formula; symmetry; case; functional; remark; result
Rb₂NaFeBr₆; Fm3̄m; in the Cs₂NaFeBr₆ lattice; mBEEF; doubtful; direction-averaged hole mass mh (harmonic mean) 1.541 m_e
CS₂ (carbon disulphide); P4₂/mnm; at p = 2 GPa; rVV10; doubtful; direction-averaged hole mass mh (harmonic mean) 0.748 m_e
PtSSe; P6₃mc; in the HfSSe lattice; r2SCAN+rVV10; -; "direction-averaged hole mass mh (harmonic mean) 1.325 m_e; C11 133.0 GPa; C12 31.46 GPa; C13 -0.83 GPa; C33 -1.62 GPa"
Sr2MgSe3; P-3m1; on the lattice of Sr2MgS3; PBEsol; -; "direction-averaged hole mass mh (harmonic mean) 0.344 m_e; Voigt–Reuss–Hill shear modulus 38.08 GPa; Hill-averaged Young's modulus 99.14 GPa; C11 126.9 GPa; C12 53.65 GPa"
Sc2GaF9; P-3m1; -3.6% uniaxial strain along [0001]; r²SCAN; doubtful; direction-averaged hole mass mh (harmonic mean) 3.149 m_e
SrCa₅Te₆; C2/m; -; mBJ; -; direction-averaged hole mass mh (harmonic mean) 0.405 m_e
B₂Al₃N₄P; I4̄m2; -; PBEsol; doubtful; direction-averaged hole mass mh (harmonic mean) 0.446 m_e
C20H28Br2O4; P21/c; at 4 GPa; optB86b-vdW; -; direction-averaged hole mass mh (harmonic mean) 3.170 m_e
Na₂TlNbO₄; I4̄2m; +1% equibiaxial strain in (110); mBJ; -; direction-averaged hole mass mh (harmonic mean) 2.277 m_e
spinel zinc gallate; Fd3̄m; uniaxial [001] strain of +1.6%; GLLB-SC; doubtful; direction-averaged hole mass mh (harmonic mean) 1.823 m_e
Zn₅SeTe₄; Cm; uniaxial [001] strain of +3%; PBEsol; -; "direction-averaged hole mass mh (harmonic mean) 0.182 m_e; strain energy per atom 5.916 meV atom⁻¹; uniaxial stress (tension positive) 2.447 GPa"
SiAs₂O₇; P6₃/m; -; PBEsol; -; direction-averaged hole mass mh (harmonic mean) 2.890 m_e